| crystal | space group | system | theory | remark | result |
|---|---|---|---|---|---|
| Cu | Fm-3m | free-standing (110) nanofilm (thickness 1.14 nm), 9 atomic layers, with 5.5 N atoms/nm² adsorbed in an ordered layer on the top face, 300 K, current along [001] | RPBE on rescaled r²SCAN geometries | not checked against measurements | G_ball/W (ΔEF = -0.2 eV) 7.47 G₀/nm; G_ball/W (ΔEF = -0.1 eV) 8.64 G₀/nm; G_ball/W (ΔEF = +0.1 eV) 8.49 G₀/nm; G_ball/W (ΔEF = +0.2 eV) 9.05 G₀/nm |
| OsAl | Pm-3m | free-standing (110) nanofilm (thickness 4.03 nm), 19 atomic layers, 300 K, current along [001] | DFT-r2SCAN | not checked against measurements | G_ball/W (ΔEF = -0.2 eV) 63.9 G₀/nm; G_ball/W (ΔEF = -0.1 eV) 61.2 G₀/nm; G_ball/W (ΔEF = +0.1 eV) 58.2 G₀/nm; G_ball/W (ΔEF = +0.2 eV) 54.9 G₀/nm |
| Ru2Al3 | I4/mmm | free-standing 1.86 nm thick (101) film, 31 atomic layers, both faces Al-terminated and cut 0.58 Å above the next Al layer, 300 K, current along [010] | PBEsol + non-self-consistent spin-orbit coupling on rescaled r²SCAN geometries | not checked against measurements | G_ball/W (ΔEF = -0.2 eV) 12.0 G₀/nm; G_ball/W (ΔEF = -0.1 eV) 14.4 G₀/nm; G_ball/W (ΔEF = +0.1 eV) 11.2 G₀/nm; G_ball/W (ΔEF = +0.2 eV) 9.67 G₀/nm |
| TaC | Fm-3m | free-standing (110) nanofilm (thickness 0.63 nm), 4 atomic layers, 300 K, current along [1-10] | PBEsol on rescaled r²SCAN geometries | not checked against measurements | G_ball/W (ΔEF = -0.2 eV) 6.27 G₀/nm; G_ball/W (ΔEF = -0.1 eV) 6.30 G₀/nm; G_ball/W (ΔEF = +0.1 eV) 5.99 G₀/nm; G_ball/W (ΔEF = +0.2 eV) 5.70 G₀/nm |
| Rh | Fm-3m | free-standing (110) nanofilm (thickness 2.96 nm), 22 atomic layers, 300 K, current along [001] | DFT-r2SCAN | not checked against measurements; magnetic here, unlike the bulk, perhaps spuriously; functionals differ widely on its moments | ballistic Landauer conductance per width 58.8 G₀/nm; area-normalized ballistic conductance 1.54 ×10¹⁵ S/m²; ballistic conductance per unit area relative to bulk 0.648; electrical conductivity normalized to the bulk value for the same constant relaxation time 0.468; majority-spin fraction of the ballistic conductance 61 % |
| Cu3Al | Pmmn | free-standing (100) nanofilm (thickness 0.63 nm), with the a axis shorter than b, 3 atomic layers, 300 K, current along [010] | DFT-r2SCAN | not checked against measurements | G_ball/W (ΔEF = -0.2 eV) 8.80 G₀/nm; G_ball/W (ΔEF = -0.1 eV) 8.95 G₀/nm; G_ball/W (ΔEF = +0.1 eV) 9.12 G₀/nm; G_ball/W (ΔEF = +0.2 eV) 9.02 G₀/nm |
| Al3Zr | I4/mmm | free-standing 3.66 nm thick (001) film, D023 structure, 25 atomic layers, both faces Al-terminated and cut 2.14 Å above the next Al/Zr layer, 300 K, current along [110] | RPBE on rescaled r²SCAN geometries | not checked against measurements | G_ball/W (ΔEF = -0.2 eV) 18.9 G₀/nm; G_ball/W (ΔEF = -0.1 eV) 20.1 G₀/nm; G_ball/W (ΔEF = +0.1 eV) 21.3 G₀/nm; G_ball/W (ΔEF = +0.2 eV) 23.6 G₀/nm |
| Pt2Si | I4/mmm | free-standing (112) nanofilm (thickness 0.41 nm), 2 atomic layers, 300 K, current along [1-10] | DFT-r2SCAN | not checked against measurements | G_ball/W (ΔEF = -0.2 eV) 3.30 G₀/nm; G_ball/W (ΔEF = -0.1 eV) 3.27 G₀/nm; G_ball/W (ΔEF = +0.1 eV) 3.42 G₀/nm; G_ball/W (ΔEF = +0.2 eV) 3.29 G₀/nm |
| NbAs | I4_1md | free-standing (112) nanofilm (thickness 0.68 nm), 6 atomic layers, unlike faces with the top one Nb-terminated, with 3.2 F atoms/nm² adsorbed in an ordered layer on the top face, 300 K, current along [1-10] | RPBE on rescaled r²SCAN geometries | not checked against measurements; functionals differ widely on its moments; very sensitive to the Fermi level | G_ball/W (ΔEF = -0.2 eV) 1.81 G₀/nm; G_ball/W (ΔEF = -0.1 eV) 1.57 G₀/nm; G_ball/W (ΔEF = +0.1 eV) 2.00 G₀/nm; G_ball/W (ΔEF = +0.2 eV) 2.51 G₀/nm |
| W2N | I4_1/amd | free-standing (100) nanofilm (thickness 0.64 nm), 3 atomic layers, 300 K, current along [001] | DFT-r2SCAN | not checked against measurements | G_ball/W (ΔEF = -0.2 eV) 4.02 G₀/nm; G_ball/W (ΔEF = -0.1 eV) 4.62 G₀/nm; G_ball/W (ΔEF = +0.1 eV) 3.53 G₀/nm; G_ball/W (ΔEF = +0.2 eV) 4.18 G₀/nm |
| ScAl | Pm-3m | free-standing 3.02 nm thick (111) film, 31 atomic layers, both faces Al-terminated, 300 K, current along [10-1] | PBEsol on rescaled r²SCAN geometries | not checked against measurements | G_ball/W (ΔEF = -0.2 eV) 10.8 G₀/nm; G_ball/W (ΔEF = -0.1 eV) 10.0 G₀/nm; G_ball/W (ΔEF = +0.1 eV) 10.7 G₀/nm; G_ball/W (ΔEF = +0.2 eV) 11.2 G₀/nm |
| ZrSi2 | Cmcm | free-standing (001) nanofilm (thickness 1.1 nm), 6 atomic layers, 300 K, current along [1-10] | RPBE on rescaled r²SCAN geometries | not checked against measurements | G_ball/W (ΔEF = -0.2 eV) 5.12 G₀/nm; G_ball/W (ΔEF = -0.1 eV) 4.57 G₀/nm; G_ball/W (ΔEF = +0.1 eV) 4.04 G₀/nm; G_ball/W (ΔEF = +0.2 eV) 3.38 G₀/nm |
| Ir | Fm-3m | free-standing 5.12 nm thick (111) film, 23 atomic layers, 300 K, current along [1-21] | PBEsol on rescaled r²SCAN geometries | not checked against measurements | ballistic Landauer conductance per width 111 G₀/nm; area-normalized ballistic conductance 1.69 ×10¹⁵ S/m²; ballistic conductance per unit area relative to bulk 0.835; electrical conductivity normalized to the bulk value for the same constant relaxation time 0.744 |
| Al3Ir | P6_3/mmc | free-standing (10-10) nanofilm (thickness 0.46 nm), 4 atomic layers, both faces Al-terminated, 300 K, current along [1-210] | PBEsol + non-self-consistent spin-orbit coupling on rescaled r²SCAN geometries | not checked against measurements; partly reconstructed from the ideal cut | ballistic Landauer conductance per width 3.09 G₀/nm; area-normalized ballistic conductance 0.518 ×10¹⁵ S/m²; ballistic conductance per unit area relative to bulk 1.94; electrical conductivity normalized to the bulk value for the same constant relaxation time 1.81 |
| Ta2N | P-3m1 | free-standing (01-11) nanofilm (thickness 0.47 nm), 6 atomic layers, both faces Ta-terminated and cut 0.18 Å above the next N layer, 300 K, current along [11-2-3] | RPBE on rescaled r²SCAN geometries | not checked against measurements | ballistic Landauer conductance per width 4.37 G₀/nm; area-normalized ballistic conductance 0.718 ×10¹⁵ S/m²; ballistic conductance per unit area relative to bulk 0.856; electrical conductivity normalized to the bulk value for the same constant relaxation time 0.443 |
| Au | Fm-3m | free-standing (111) nanofilm (thickness 1.19 nm), 5 atomic layers, with 6.8 Cl atoms/nm² adsorbed in an ordered layer on the top face, 300 K, current along [10-1] | PBEsol + non-self-consistent spin-orbit coupling on rescaled r²SCAN geometries | not checked against measurements; the adsorbed atoms are so close that they probably repel and overlap | G_ball/W (ΔEF = -0.2 eV) 9.80 G₀/nm; G_ball/W (ΔEF = -0.1 eV) 10.3 G₀/nm; G_ball/W (ΔEF = +0.1 eV) 10.1 G₀/nm; G_ball/W (ΔEF = +0.2 eV) 10.1 G₀/nm |